Simulation summary

At the DFT (LDA) level, Ir$_{2}$Cu$_{2}$S$_{5}$O [P1] (remark: doubtful: it includes the strain energy of another functional's geometry) shows an E$_{mix}$ (ref. IrCuO$_{3}$ and IrCuS$_{3}$, both C2/m) of 56.82 meV/atom.